the (001) surface of non-polar orthorhombic (Pbcn) ZrO2 (with water at a chemical potential of -1.0 eV from a free molecule's energy at 0 K, lowest termination found) was studied in r²SCAN+rVV10 (remark: not checked against measurements; the Pbcn crystal isn't quite a minimum), where its water coverage equals 7.1 H2O per nm².
Within r²SCAN+rVV10, the (011) surface of polar orthorhombic (Pca21) HfO2 (polar axis c, with water at a chemical potential of -1.0 eV from a free molecule's energy at 0 K, lowest termination found, mean of both sides, with H⁺ taken off on the polarization's positive face and H⁺ added on its negative one) (remark: not checked against measurements) is found to have a water coverage of 8.1 H2O per nm².